{"compound": "WCo", "space_group": "Pmma", "system": "+1.5% biaxial strain in the (001) plane", "method": "DFT (r2SCAN)", "density of states within about 0.2 eV of the Fermi level [states/eV per atom]": 0.825, "mean Fermi velocity [10⁵ m/s]": 3.873, "energy relative to the unstrained cell [meV/atom]": 10.02, "mean in-plane stress, positive in tension [GPa]": 8.189}
{"compound": "rhombohedral TaLaAs2", "space_group": "R-3m", "system": "in the unit cell of LaHfAs2", "method": "rev-vdW-DF2", "density of states within about 0.2 eV of the Fermi level [states/eV per atom]": 0.429, "mean Fermi velocity [10⁵ m/s]": 4.118}
{"compound": "orthorhombic GaSc3O", "space_group": "Pmmm", "method": "AM05", "density of states within about 0.2 eV of the Fermi level [states/eV per atom]": 0.546, "energy relative to the Pm-3m structure [meV/atom]": 99.25}
{"compound": "trigonal PtTi2S4Se2", "space_group": "P3m1", "method": "optB88-vdW", "density of states within about 0.2 eV of the Fermi level [states/eV per atom]": 0.206}